r2SCAN+U run on Fe3 Li1 O8 V2 (space group C2/m, no. 12) finished: largest site-resolved magnetic moment = 3.95 Bohr magnetons, saturation magnetization = 0.08 T, E(lowest non-FM order) − E(FM) = -188 meV per magnetic atom
r2SCAN+U run on CsPdVF6 (space group Imma) finished: calculated electronic band gap = 1.10 eV
r2SCAN+U run on MgV4O5 (space group C2/m) finished: density = 5.14 g/cm^3, E_hull (compound itself excluded from the hull) = 13 meV/atom
r2SCAN+rVV10 run on rubidium niobate (space group I-43m, no. 217) finished: density = 5.58 g/cm^3, E_coh = 5.99 eV per atom
r2SCAN+U run on Mo1 O6 Sr2 Ti1 (space group I4/m, no. 87) finished: heat of formation = -3.04 eV per atom
r2SCAN run on Zr6NiSn2 (space group P-62m), no spin finished: heat of formation = -0.48 eV per atom
r2SCAN+rVV10 run on α-Mg3Bi2 (space group P-3m1) finished: V/N = 27.6 Å^3/atom
r2SCAN+rVV10 run on As3 Be3 Li1 Na2 (space group C2, no. 5) finished: V/N = 17.8 Å^3/atom
r2SCAN+U run on Ca5Fe3O8 (space group F222) (remark: the magnetic order is undecided) finished: largest site-resolved magnetic moment = 3.43 Bohr magnetons, saturation magnetization = 0.23 T, E(lowest non-FM order) − E(FM) = -7 meV per magnetic atom
r2SCAN run on C1 Mo1 Re1 (space group P6_3mc, no. 186) finished: heat of formation = 0.01 eV per atom
HSEsol run on Cu1 K3 S2 (space group P4_2/mcm, no. 132) finished: calculated electronic band gap = 2.87 eV
r2SCAN run on Cd1 Ge2 P2 (space group P1, no. 1) finished: heat of formation = -0.12 eV per atom
r2SCAN+rVV10 run on RbNa3Pt2C4 (space group P21/m) finished: heat of formation = -0.09 eV per atom
r2SCAN+D4 run on arsenic trifluoride (space group P6_3, no. 173) finished: calculated direct band gap = 6.51 eV
r2SCAN+rVV10 run on Cl2 I1 Rb1 Sn1 (space group Pnma, no. 62) finished: heat of formation = -1.43 eV per atom
HSEsol run on Cl5 Cs2 I1 Sb1 (space group P4/mmm, no. 123) finished: calculated direct band gap = 1.04 eV, calculated SOC-corrected band gap = 0.83 eV, density = 3.72 g/cm^3, E_hull (compound itself excluded from the hull) = 19 meV/atom